DFT results

PBEsol predicts that InAl2PAs2 [P3m1] (remark: without LO-TO splitting) has a highest zone-center phonon of 413 cm-1.
LDA gives rhombohedral InGeTe2 [R-3m] (remark: without LO-TO splitting) a highest zone-center phonon of 150 cm-1.